crystal & symmetry & case & method & total spin moment m_s of the cell [μB] & largest on-site spin moment [μB] \\
\hline
InMgLiO3 & Imm2, no. 44 & N(O) center (site 3 of 3), substituted fraction x = 1/15 & WC & 1 & 0.679 \\